With r2SCAN+rVV10, we obtain for single Ca atom on suspended h-BN monolayer containing one Stone-Wales (5-7-7-5) defect (at the transition state for passing through) (remark: the atom heals the defect) a z − z_mid, with z_mid the mid-plane of the sheet of -2.17 Å, a Bader partial charge of calcium of 0.84 e, a Hirshfeld spin population of Ca, N↑ − N↓ of 0.53 μB, a net spin magnetization of 0.0 μB, a minimum Ca–N separation of 2.44 Å and a minimum Ca–B separation of 2.49 Å.
With rev-vdW-DF2, we obtain for Sc single atom on a free-standing 1H-TaS2 monolayer with a single O-for-S substitution in the top S layer (at the transition state for passing through) a z − z_mid, with z_mid the mid-plane of the sheet of -0.34 Å, a Bader partial charge of scandium of 1.63 e, a Hirshfeld spin population of Sc, N↑ − N↓ of 0.00 μB, a net spin magnetization of 0.0 μB, a minimum Sc–O separation of 2.05 Å and a minimum Sc–S separation of 2.44 Å.
Calculations on single Br atom on free-standing 1H-MoS2 (monolayer), O_S substitutional defect on the upper face (where it lands from below) with r2SCAN+rVV10 yield a guest height above the sheet's central plane of -4.13 Å, an AIM atomic charge q(Br) of -0.24 e, an atomic magnetic moment of Br, integrated over the PAW sphere of 0.41 μB, a shortest guest–sheet Br–S distance of 2.61 Å, a maximum atomic displacement in the sheet of 0.05 Å and a total magnetic moment μ_tot (spin contribution) of 1 μB.